Calculated properties

When In3AlO (Pm-3m) (on the lattice of Sc3AlO) is calculated with DFT-PBEsol, the DOS near EF (about ±0.2 eV) is 0.398 states/eV per atom, the second-order elastic constant C11 is 234.7 GPa, the second-order elastic constant C12 is 141.0 GPa and the second-order elastic constant C44 is -11.25 GPa.
We ran vdW-DF-C09 on Ti2AlC MAX phase (P63/mmc) (+1.5% biaxial strain in the (10-10) plane) and found that its DOS near EF (about ±0.2 eV) is 0.349 states/eV per atom.
We ran DFT-PBEsol on LaIrPd (Imma) (+4.5% biaxial strain in the (001) plane, other dimensions held) and found that its DOS near EF (about ±0.2 eV) is 0.715 states/eV per atom, its strain energy per atom is 70.35 meV atom⁻¹ and its mean in-plane stress σ∥ (positive = tensile) is 11.82 GPa.
We ran MS-PBEl on CoPt3 (Pm-3m) (-1% uniaxial strain along [001]) and found that its DOS near EF (about ±0.2 eV) is 1.358 states/eV per atom, its average Fermi velocity is 3.279 10⁵ m/s, its spin polarization around the Fermi energy is -48.96 % and its maximum site-projected spin moment is 2.181 μ_B. As measured, unstrained CoPt3 (L1_2 ordered, Pm-3m) has an ordered moment of 1.64 μB (for Co, bulk, chemically ordered, polarized neutron scattering).
We ran DFT-PBEsol on WC-type zirconium monotelluride (-3% uniaxial strain along [1-100]) and found that its DOS near EF (about ±0.2 eV) is 0.137 states/eV per atom, its strain energy per atom is 6.758 meV atom⁻¹ and its longitudinal stress in uniaxial tension (+) or compression (−) is -3.226 GPa.
We ran SCAN on indium(III) phosphide (P6_3/mmc) and found that its DOS near EF (about ±0.2 eV) is 0.321 states/eV per atom and its average Fermi velocity is 6.385 10⁵ m/s.
When In3GaNAs3 (R3m) (at 4 GPa) is calculated with AM05, the DOS near EF (about ±0.2 eV) is 0.118 states/eV per atom.
We ran DFT-PBEsol on HfGe (Immm) (on the lattice of TaGe) and found that its DOS near EF (about ±0.2 eV) is 0.863 states/eV per atom and its average Fermi velocity is 4.029 10⁵ m/s.
When BaLaTi2O6 (P4/mmm) (at 15 GPa) is calculated with BLYP, the DOS near EF (about ±0.2 eV) is 0.249 states/eV per atom.
When TiMo4 (C2/m) is calculated with DFT-r2SCAN, the DOS near EF (about ±0.2 eV) is 0.594 states/eV per atom.
We ran rev-vdW-DF2 on Ta2MoTe6 (C2/m) (remark: doubtful) and found that its DOS near EF (about ±0.2 eV) is 0.352 states/eV per atom.
We ran DFT-r2SCAN on LaCoIr (Imma) (at 5 GPa) and found that its DOS near EF (about ±0.2 eV) is 0.867 states/eV per atom.
We ran DFT-r2SCAN on FeZnPb2O6 (R3) (+3% uniaxial strain along [0001], other dimensions held) and found that its DOS near EF (about ±0.2 eV) is 0.172 states/eV per atom, its spin polarization around the Fermi energy is -81.32 %, its maximum site-projected spin moment is 3.984 μ_B, its strain energy per atom is 6.128 meV atom⁻¹ and its longitudinal stress in uniaxial tension (+) or compression (−) is 5.557 GPa.
When ZrNbV2N4 (P4/mmm) is calculated with DFT-r2SCAN, the DOS near EF (about ±0.2 eV) is 0.503 states/eV per atom, the spin polarization around the Fermi energy is 40.69 % and the maximum site-projected spin moment is 1.882 μ_B.
We ran r2SCAN+D3(BJ) on SnPt2STe4Se (Cm) and found that its DOS near EF (about ±0.2 eV) is 0.156 states/eV per atom.
When HfIr2Cu (P4/mmm) is calculated with LAK, the DOS near EF (about ±0.2 eV) is 0.864 states/eV per atom and the average Fermi velocity is 2.963 10⁵ m/s.